An ordered monolayer of the phosphonic acid C12H27O3P (R-PO(OH)2 → RPO3H* + ½ H2, R = dodecyl) on bare (100)-oriented TiC surface (molecules packed at 3.06 per nm², 2 to a cell) was studied in rev-vdW-DF2 (remark: this kind of calculation missed its lab check; such changes were mostly too negative), where its change in work function after coating (Δφ) equals -0.24 eV. Within DFT-HSE06, the Si_{Zr}–Cl_{O} center in m-zirconium dioxide (charge 0, spin 1/2, on the O site with 3 Zr at a mean 2.09 Å, about C1 symmetry, nucleus: Cl with 1 Si at 2.35 Å, 2 Zr at 2.54 Å and 1 O at 2.70 Å, part of the defect, 2.54 Å from the atom with the most spin) (remark: this charge is never the stable one; the isotropic part lacks core polarization; in a test radical the isotropic part was over 25% off the all-electron value) is found to have a smallest-magnitude principal value of the ³⁵Cl hyperfine tensor of 0.05 MHz, a ³⁵Cl A-tensor eigenvalue with the middle absolute value of -0.37 MHz and a ³⁵Cl HFC tensor principal component (largest in magnitude) of 1.73 MHz. An O atom (bonded to 1 In and 2 Ga; 2.58 Å from the defect) at interstitial H (charge -1; as a hydroxyl; nearest metals Zn at 2.4 Å, Zn at 2.5 Å, Ga at 2.9 Å, Ga at 3.2 Å and In at 3.3 Å) in amorphous In-Ga-Zn oxide (In:Ga:Zn = 3:1:2) was studied in DFT-r2SCAN (remark: such values missed their lab check; a learned potential made the glass; it may ionize in a larger cell; metals trap two of the electrons, and in HSE06 such forms are almost never as stable as charge +1; includes a lasting rearrangement of the glass), where its ¹⁷O quadrupolar coupling constant C_Q equals 5.54 MHz and its ηQ equals 0.48. The reaction Al(NH2)* + 2 F* → Al vacancy + AlF2(NH2)(g) at a top Al atom (originally bonded to 3 F and 3 O) on fluorinated α-Al₂O₃(0001) with 10.2×10¹⁴ F/cm² (with surface reconstruction, 1.37 nm² surface cell) was studied in ωB97M-V//r2SCAN+rVV10 (remark: not checked against measurements; the surface has many rebuilt forms, and lower ones may exist), where its E_des of the etch product equals 5.48 eV. Interstitial chlorine diffusion in tantalum disilicide (space group #180) (along [001], the slowest diffusion direction) was studied in r2SCAN + harmonic transition-state theory (remark: not checked against measurements; one saddle of the network is mostly a move of host atoms, with an assumed prefactor; most of the impurity would be trapped at vacancies, so a measured diffusivity would be lower), where its common logarithm of the diffusion constant in m² s⁻¹ at 100 °C equals -18.9, its common logarithm of the diffusion constant in m² s⁻¹ at 400 °C equals -13.7, its common logarithm of the diffusion constant in m² s⁻¹ at 800 °C equals -11.3, its apparent activation energy of the diffusion coefficient at 400 °C equals 0.85 eV and its log10 of the diffusion pre-exponential factor D0 (m²/s) at 400 °C equals -7.3. The reaction GeH4(g) → GeH3* + H* (dissociative adsorption; GeH3 goes to the N atom and H to the Al atom) at two bonded surface atoms (bare Al and bare N) on bare AlN(101̄0) (1.23 nm² surface cell) was studied in ωB97M-V//r2SCAN+rVV10 (remark: r2SCAN+rVV10 missed its lab check on barriers), where its activation energy from the adsorbed state equals 0.36 eV, its TS energy vs. separated reactants equals -0.21 eV and its Ea,rev equals 1.87 eV. CHCC on Al/Ru-terminated RuAl(110) was studied in rev-vdW-DF2 (remark: this method missed its lab check), where its E_f (vs. CH₄(g), H₂(g)) equals 3.95 eV. Within harmonic transition-state theory on optB88-vdW//rev-vdW-DF2, the reaction Rh(PF3)* → Rh* + PF3* on Al/Rh-terminated RhAl(110) precovered with 11.9 Al per nm² (surface cell area 1.01 nm²) (remark: the same calculation in rev-vdW-DF2 missed its lab check on clean surfaces' barriers) is found to have a log10 of the forward rate constant in s⁻¹ at 200 °C of 7.0, a log10 of the forward rate constant in s⁻¹ at 300 °C of 8.1, a log10 of the forward rate constant in s⁻¹ at 400 °C of 8.9 and a log10 of the reverse rate coefficient in s⁻¹ per surface site at 300 °C, for unit coverages of the reacting species of 11.8. AlAs (F-43m) at a substitutional O doping level of 3.4×10²⁰ cm⁻³ (As-site dopant fraction x = 1.56%) (ordered neutral dopants, r2SCAN lattice parameters of the pristine host, site symmetry 3m, spin-orbit coupling neglected) was studied in TASK on r2SCAN geometries (remark: not checked against measurements), where its theoretical ⟨E⟩ − Ev of the majority-spin impurity band in the bandgap equals 1.10 eV, its theoretical offset from the valence band maximum to the bottom of the majority-spin in-gap dopant band equals 0.96 eV, its theoretical majority-spin in-gap impurity band maximum above the valence band edge equals 1.14 eV, its electron filling of the in-gap majority-spin dopant band equals 100 %, its O character of the majority-spin in-gap impurity band equals 12 % and its contribution of the atoms neighboring O to the majority-spin in-gap impurity band equals 37 %. an undercoordinated As with one dangling bond, two bonds to Ga and one to Al near the interface of Al₂O₃-capped, As-terminated GaAs(001) (1.0 Å into the GaAs from interface 2, the lower As-terminated (001) face of GaAs against Al2O3, total charge 0, reaction: As-H → bare As + H on a nearby anion) was studied in RPBE (remark: one path at one site in one model; not checked against measurements), where its forward energy barrier equals 1.62 eV, its Ea,rev equals 0.39 eV and its energy change of the reaction (products minus reactants) equals 1.22 eV. Within RPBE//rev-vdW-DF2, *CHCNH → *CCNH + *H over Pt(111) is found to have a transition-state energy relative to the adsorbed reactant of 0.92 eV. One impact of a neutral 15 eV Ar atom on H-terminated Si(100)-(2×1) (one H per dimer atom) (impinging along the normal 0.1 Å from the centre of the widest gap in the top atoms, path 1.91 Å from Si at depth 1.2 Å and 0.15 Å from Si at depth 2.5 Å below the top, 0 K substrate) was studied in RPBE molecular dynamics (remark: not checked against measurements; one trajectory, not a mean), where its number of original slab bonds still broken between the remaining atoms after relaxation equals 2 and its count of newly formed bonds among the remaining slab atoms after relaxation equals 0.00. Within DD-PBE0, hydrogen interstitial (H_i) in a-In-Al-Zn-O with In:Al:Zn = 3:1:2 (sample #1, 154 atoms) (remark: a learned potential made the glass; the activation energy is too high, to judge by measurements on In-Ga-Zn oxides) is found to have an activation energy for long-range migration out of the deepest trap site, charge +1 of 1.35 eV. An Au_{Ge} center in ordered GeSe₀.₂₅S₀.₇₅ (space group #2) (ordered alloy, site 2i, 2 × S + 1 × Se at ⟨d⟩ = 2.48 Å, defect-favouring growth conditions, Δμ(Au) = 0 eV and Δμ(Ge) = 0 eV vs. the elements) was studied in r2SCAN+rVV10 with HSE06 band edges + a polaron self-interaction correction (remark: not checked against measurements), where its formation energy in the 0 charge state with the Fermi level at the valence band maximum equals 1.32 eV. the aqueous oxidation of the Si-C bond in SiF₃-CH₂SiH₃, a cluster model of SiC or SiCO, by the HO₂⁻ anion (stepwise oxidation mechanism, 3 additional explicit waters, etchant concentration 1 mol/L) was studied in ωB97M-V/SMD//B3LYP-D4 (remark: this method missed its lab check; no saddle was found, so a constrained structure stands in for it), where its electronic energy ΔE of the first TS (formation of the silicon-oxygen bond) with the isolated reactants as zero equals -21.4 kJ/mol. The V_{O}–Sc_{Hf} center in monoclinic hafnia (space group #14) (O sublattice position coordinated by 4 Hf atoms, mean separation 2.20 Å, total spin magnetization 0 μB (charge state -1), 1 μB (charge state -2)) was studied in HISS (remark: the pair isn't bound at some charges; the host also self-traps holes; such values missed their lab check), where its emission linewidth at 0 K for hole capture by the -2 charge state equals 0.48 eV. Within RPBE ΔSCF on r2SCAN+rVV10 geometries, a surface Ni atom (bonded to 9 Ni, and to O and C of the adsorbate; 0.1 Å above the adsorbate-free surface's top heavy atom) beside the adsorbed product of the step CoCp(CO)2 → Co(C5H5)(CO)* + CO* on bare Ni(111) surface (coverage = 1.20/nm2) (remark: its lab check passed, but had no case like this; the product may have lower forms; about the mean of a spin-split line) is found to have an EB(Ni 2p3/2) − EB(substrate Ni 2p3/2) of -0.11 eV. Within G0W0@ωB97X-D3(BJ)//ωB97X-D3(BJ), gaseous Zn(dmp)2 (name: bis(3-dimethylaminopropyl)zinc) (remark: not checked against measurements) is found to have an IE of occupied level 2, numbered from the top with degenerate levels merged of 7.9 eV, an IE of occupied level 3, numbered from the top with degenerate levels merged of 9.1 eV, an IE of occupied level 4, numbered from the top with degenerate levels merged of 10.5 eV, an IE of occupied level 5, numbered from the top with degenerate levels merged of 11.2 eV, an IE of occupied level 6, numbered from the top with degenerate levels merged of 11.4 eV and an IE of occupied level 7, numbered from the top with degenerate levels merged of 12.5 eV. Within rev-vdW-DF2, the band of the antisymmetric deformation of CH3 bonded to Al (4 modes per cell) at the reacting site after the step Hf-O-H* + AlMe3 → Hf-O-AlMe2* + CH4 (earlier: HfCl4 binds at O-H and loses Cl as HCl, then H2O replaces the grafted group's Cl with OH, releasing HCl (three times)) on α-cristobalite SiO2(101) with 4.9 single silanols per nm² (1.6 nm² cell) (remark: not checked against measurements; the product may have lower forms) is found to have an out-of-plane IR intensity per cell of 0.7 km/mol. Within DFT-r2SCAN, a Zn atom (bonded to 4 O; 2.78 Å from the defect) at an O vacancy with one H 3.8 Å away (charge -1; as H on metal; the missing O was bonded to 1 Ga and 2 Zn; the metals nearest to the vacant site are In at 1.6 Å, In at 1.8 Å, Zn at 1.9 Å, Zn at 3.5 Å and In at 3.6 Å) in amorphous In-Ga-Zn oxide (In:Ga:Zn = 5:1:3) (remark: not checked against measurements; a learned potential made the glass; it may ionize in a larger cell; metals trap two of the electrons, and in HSE06 such forms are almost never as stable as charge +1; without the cell's charged background, about 0.2 eV higher per unit of positive charge; with the core hole its sign may differ) is found to have an initial-state zinc 1s core-electron binding energy minus its mean value in the film without defects of 0.42 eV and a Zn 1s BE shift (initial state only, same atom, defective minus pristine) of 0.02 eV. Within DFT-r2SCAN, the V_{Al}–O_{As} center in zinc-blende aluminum arsenide (space group #216) (charge -2, C3v symmetry, local vibrational mode: the 4th highest of 4, 2-fold degenerate, in a phonon gap) (remark: its lab check passed, but had no case like this) is found to have a Δω_harm (¹⁶O → ¹⁸O at the defect O) of -2.0 1/cm. Within DFT-HSE06, an O vacancy with Mg in place of Hf beside it near the interface of amorphous HfO2 on amorphous In2O3 (0.6 Å into the amorphous In2O3 from interface 1) (remark: one site in one model) is found to have an integrated spin density in charge state +2 of 0.00 μ_B. Within r2SCAN ΔSCF, an N atom (bonded to 6 Ti at 2.10 to 2.17 Å; 3.0 Å from the defect's centre; 2.1 Å into the electrode from the electrode's outer plane) at O on N's site (4.3 Å into the electrode from the electrode's outer plane) in a stack of amorphous Al2O3 between TiN(001) electrodes with 5.2 more O per nm² (remark: atoms' shifts narrowly missed their lab check; one small model of the interface; the stack has a lower, rebuilt form) is found to have a N 1s XPS peak position in binding energy (EF = 0, calibrated to one measured peak) of 397.17 eV and a shift in the nitrogen 1s binding energy from its average in the interior of the electrode in the structure without the defect of -0.11 eV. Within r2SCAN+rVV10, a C atom (in C2H6N; bonded to 3 H and N; one of 2 alike) of the adsorbed product of the step Zr(NMe2)4 → Zr(NMe2)3* + NMe2* on TiN(100) (clean surface) (coverage = 0.86/nm2) (remark: the program warned about the relaxation's electronic state; the product may have lower forms) is found to have a smallest bonded C–H distance of 1.09 Å, a largest bond length d(C–H) of 1.11 Å, a C–N bond length of 1.44 Å and a height above the topmost non-hydrogen atom of the adsorbate-free surface of 3.0 Å. the gas-phase ion-pair formation e⁻ + Ti(OMe)3(OSiMe3) → Ti(OMe)3⁺ + OSiMe3⁻ + e⁻ was studied in ωB97M-V//ωB97X-D3(BJ) (remark: not checked against measurements), where its thermodynamic threshold (T = 0 K) equals 8.55 eV. A Zn_{Si} center in zinc-blende Si₀.₅Ge₀.₅ (an ordered alloy, charge -1, spin 1/2, about Cs symmetry, nucleus: Si with 4 Ge at 2.40 Å, 6.02 Å from the atom with the most spin, mean of 2 alike) was studied in PBEsol on HSE06 geometries (remark: probably depends on the cell's size; the isotropic part lacks core polarization), where its ²⁹Si isotropic hf coupling (Axx + Ayy + Azz)/3 equals -4.08 MHz and its anisotropic part b of the silicon-29 hyperfine interaction (where A∥ = a + 2b) equals -1.55 MHz. Within LC-ωPBE-D3(BJ)/SMD//B3LYP-D4, the acetic acid attack in water that cleaves the Si–O bond of a Si(OSiH₃)₂F-OSiH₃ cluster used to model SiO₂ (associative pathway, 3 additional explicit waters, etchant concentration 1 mol/L) (remark: this method missed its lab check) is found to have a Gibbs free energy of the reactant complex relative to the separated reactants at 25 °C of 25.4 kJ/mol, a free energy of the Si–O bond-forming transition state TS1 relative to the isolated reactants at 25 °C of 61.1 kJ/mol, a Gibbs free energy change for forming the intermediate adduct from the separated reactants at 25 °C of 56.4 kJ/mol, a Gibbs energy of the Si–O cleavage/H-transfer transition state TS2 at 25 °C relative to the reactants at infinite separation of 80.8 kJ/mol and a ΔG(separated reactants → product complex) at 25 °C of 62.3 kJ/mol. Within LAK ΔSCF on r2SCAN geometries, a Zn atom (neighbours O at 1.85, 1.91 and 1.94 Å; nearest metal Zn at 3.28 Å; 2.68 Å from the defect) at an O vacancy (charge +2; the missing O was bonded to 3 In and 1 Zn; nearest metals In at 2.2 Å, In at 2.3 Å, Zn at 2.7 Å, In at 2.7 Å and In at 3.4 Å) in a-InZnO (In:Zn = 5:1) (remark: not checked against measurements; a learned potential made the glass; without the cell's charged background, about 0.2 eV higher per unit of positive charge) is found to have a Zn 2p core-level binding energy shift relative to the Zn average in the defect-free film of 0.51 eV. Within r2SCAN+rVV10//rev-vdW-DF2, the transfer of one hydrogen atom from H₂O₂* to the surface, leaving OOH*, on Mo(110) initially covered with 2.3 Cp rings/nm² (surface cell area 1.75 nm²) (remark: the same calculation in rev-vdW-DF2 missed its lab check on clean surfaces' barriers; only an estimate, as no saddle converged; a reactant or product has no intact minimum) is found to have an Ea,app (from the gas-phase reactant) of -1.71 eV. Within r2SCAN+rVV10, a bilayer of GaSe-type Ga2SSe (S-Ga-Ga-Se from the bottom) on GaSe in AbbA CbbC stacking (stacking notation starts at the bottom, capitals mark anions, common in-plane lattice imposed on the layers) (remark: not checked against measurements) is found to have a relative energy with respect to AbbA BaaB stacking of 1.43 meV per unit cell, an interlayer spacing d (between the facing atomic planes) of 3.220 Å, a dipole potential step (upper vacuum relative to lower vacuum) of 210.1 mV, an interlayer shear mode frequency in the rigid-layer approximation of 14.0 1/cm, a rigid-layer breathing mode frequency of 24.6 1/cm and an interlayer electron transfer (bottom to top) of 0.35 ×10¹² cm⁻². Within HSE06-D3//r2SCAN+rVV10, ZrCl₄ adsorbed on a fluorinated anatase TiO₂(001) surface with 4.7 F per nm² in terminal (singly coordinated) sites (associative (non-dissociative) adsorption at 0.78 nm⁻²) (remark: not checked against measurements; the real surface's reconstruction is left out) is found to have an E_ads (negative for stable adsorption) of -2.26 eV. An O atom (bonded to 3 In and 1 Zn; 3.56 Å from the defect) at an O vacancy (charge 0; the missing O was bonded to 3 In and 1 Zn; nearest metals In at 1.9 Å, Zn at 2.3 Å, In at 2.4 Å, In at 2.5 Å and Zn at 2.8 Å) in amorphous indium gallium zinc oxide with an atomic ratio of In:Ga:Zn = 2:1:3 was studied in DFT-r2SCAN (remark: not checked against measurements; a learned potential made the glass; it may ionize in a larger cell; with the core hole its sign may differ), where its initial-state oxygen 1s core-electron binding energy minus its mean value in the film without defects equals 0.11 eV and its O 1s BE shift (initial state only, same atom, defective minus pristine) equals -0.18 eV.